Simulation summary

crystal	system	method	remark	Ti 2p3/2 BE (vs. E_vac of the adsorbate-free surface, one-point calibration to experiment) [eV]
anatase TiO2(001) hydroxylated to 4.7 terminal OH groups/nm²	Ti atom (in HI2OTi; bonded to O and 2 I, and to 2 O of the surface) of the adsorbed product of the step O-TiI3* + H2O → O-TiI2(OH)* + HI (earlier: TiI4 binds at O-H and loses I as HI), adsorbed at a surface density of 0.78 × 10¹⁴ per cm²	r2SCAN ΔSCF on r2SCAN+rVV10 geometries	its lab check passed, but had no case like this; the real surface's full reconstruction is left out; its calibration, in a metal, may not carry over; the product may have lower forms; less sure for a transition metal in a compound	462.67